Simulation summary

N12 gives a V(La)× center (site 1 of 2) in Cd2La2O2PSb (No. 99) (relative to the pure elements, supercell of 32 atoms) (remark: doubtful) an E_f of 6.2 eV.

r2SCAN+D4 predicts that a V(Cd)× center (site 3 of 3) in Cd3S4Se3Zn4 (No. 160) (42-atom supercell) (remark: doubtful: the moment doesn't fit the electron count, so bands are partly filled on this k-mesh) has a total spin magnetic moment of the cell of 0.750 μ_B and a largest single-site spin moment (m_max) of 0.125 μ_B.

r2SCAN+SOC predicts that a Ga(Zn) center in Nb3Zn (No. 223) (1/8 substitution) has a substitution energy E_sub of -0.9 eV.

DFT (r2SCAN) predicts that GaSe2Y (No. 160) has a crystal density of 4.988 g cm⁻³, a mean distance to the closest neighbouring atom of 2.940 Å and a mean interatomic distance between gallium and its 6 nearest neighbouring atoms of 3.084 Å.